DFT results

## scission of surface-bound CCC into surface-bound C2 and a carbon adatom on Mo(321)
RPBE//rev-vdW-DF2 results
forward barrier Ea,fwd, referenced to the adsorbed reactant: 0.45 eV

## step c-[CH2CH2CH2CHCHCH](ad) → chd(ad) + H(ad) on the (10-11) facet of Ru, chd: 1,3-cyclohexadiene
optB88-vdW//rev-vdW-DF2 results
remark: the same calculation in rev-vdW-DF2 missed its lab check
forward barrier Ea,fwd, referenced to the adsorbed reactant: 0.06 eV